{"compound": "brookite (TiO2)", "system": "Cr at the Ti position", "method": "r²SCAN, against HSE06's band edges", "defect's donor level, below the conduction-band bottom [eV]": 2.27, "defect's acceptor level, above the valence-band top [eV]": 1.89, "defect's deepest level, from the nearer band edge [eV]": 1.89}
{"compound": "CuHg2AlSe4", "space_group": "I-4", "system": "Be interstitial", "method": "a hydrogen-like model (on r²SCAN's band mass)", "remark": "a hydrogen-like estimate", "defect's donor level, below the conduction-band bottom [eV]": 0.00, "defect's deepest level, from the nearer band edge [eV]": 0.01}
{"compound": "Cd2B2O5", "space_group": "P-1", "system": "Cu interstitial", "method": "r²SCAN, against HSE06's band edges", "defect's donor level, below the conduction-band bottom [eV]": 0.18, "defect's deepest level, from the nearer band edge [eV]": 1.60, "defect's acceptor level, above the valence-band top [eV]": 4.18}
{"compound": "La2O2(O2)", "space_group": "C2/m", "system": "Br interstitial", "method": "r²SCAN, against HSE06's band edges", "defect's donor level, below the conduction-band bottom [eV]": 3.82, "defect's acceptor level, above the valence-band top [eV]": 1.57, "defect's deepest level, from the nearer band edge [eV]": 1.57}
{"compound": "Bi2(SeO3)3", "space_group": "P21/c", "system": "Ge at the Bi position", "method": "r²SCAN, against HSE06's band edges", "defect's donor level, below the conduction-band bottom [eV]": 2.32, "defect's acceptor level, above the valence-band top [eV]": 2.46, "defect's deepest level, from the nearer band edge [eV]": 2.32}
{"compound": "Gd2S3-type Y2O3", "space_group": "Pnma", "system": "interstitial Be", "method": "a hydrogen-like model (on r²SCAN's band mass)", "remark": "a hydrogen-like estimate", "defect's donor level, below the conduction-band bottom [eV]": 0.02, "defect's deepest level, from the nearer band edge [eV]": 0.06}
{"compound": "ordered Mg0.25Zn0.75Se", "space_group": "P-43m", "system": "Sn at the Se position", "method": "r²SCAN, against HSE06's band edges", "defect's donor level, below the conduction-band bottom [eV]": 1.54, "defect's acceptor level, above the valence-band top [eV]": 1.81, "defect's deepest level, from the nearer band edge [eV]": 1.09}
{"compound": "forsterite (Mg2SiO4)", "space_group": "Pnma", "system": "native Si interstitial", "method": "r²SCAN, against HSE06's band edges", "defect's donor level, below the conduction-band bottom [eV]": 1.70, "defect's deepest level, from the nearer band edge [eV]": 3.09}